DFT results

When Ir₇Ta (P6̄m2) is calculated with r2SCAN, the B0 is 359 GPa.
When the (100) surface of half-Heusler ScPtSb (F-43m) is calculated with the study of a molecule's splitting in DFT (r2SCAN, on a path from the gas that only a learned potential relaxed) (remark: on (100)), the kinetic barrier to dissociative adsorption of H₂ gas with the r2SCAN meta-GGA is 0 eV.
We ran r2SCAN on CoFe₃B₄ (Pmm2) and found that its D_calc is 7.06 g/cm3, its decomposition energy ΔEd (compound minus competing phases) is 15 meV per atom, its atomisation energy per atom is 5.69 eV atom⁻¹ and its D(EF) is 0.44 per eV per atom.
We ran r2SCAN+rVV10 on AlYbLa₂Br₃ (P4/mmm) and found that its D_calc is 5.29 g/cm3, its decomposition energy ΔEd (compound minus competing phases) is 76 meV per atom, its atomisation energy per atom is 4.16 eV atom⁻¹ and its D(EF) is 0.40 per eV per atom.
We ran r2SCAN on Ti₆Zr₂N₈Te (Cmmm) and found that its ΔHf is -1.76 eV atom⁻¹.
When Mo₂Nb₃RbO₁₄ (Imm2) is calculated with HSE06, the net magnetic moment μ is 0.00 μB/atom.
When AlGaTbNdO₆ (P1̄) is calculated with r2SCAN, of the electrons alone, at long wavelengths, the refr. index is 2.040 and the double refraction is 0.038.
When Sc₂Y₂C₃ (I2₁3) is calculated with r2SCAN+rVV10, the elastic shear modulus is 31 GPa and the Young modulus is 81 GPa.
When MgTi4VC4N2 (P-3m1) is calculated with r2SCAN, the largest local moment is 0.10 μB, the μ_0M_s is 0.01 T and the magnitude of the spin polarization at the Fermi level is 9 %.
We ran r2SCAN on ScCaGe (P4/nmm) and found that its B0 is 53 GPa.
When ZnCa₄O₅ (I4/m) is calculated with r2SCAN, the elastic shear modulus is 73 GPa and the Young modulus is 183 GPa.
When the Ni₃Li₂O₂F₄(001) surface (C2/m) (slab: large) is calculated with the study of adsorption in HSE06+D4 (starting from r2SCAN's structures), the CO adsorption energy (HSE06+D4) is -0.55 eV.